Computed values

HSE predicts that interstitial Au in diamond cubic Si (Fd-3m) (charge 0, spin 1/2, about Td symmetry, nucleus: Si with 4 Si at 2.35 to 2.36 Å, 4.55 Å from the atom with the most spin, mean of 12 alike) (remark: this charge is never the stable one; probably depends on the cell's size; the isotropic part lacks core polarization) has a smallest-magnitude principal value of the ²⁹Si hyperfine tensor of -0.98 MHz, a middle principal silicon-29 HFC value by magnitude of -1.09 MHz and a largest-magnitude principal value of the ²⁹Si hyperfine tensor of -3.64 MHz.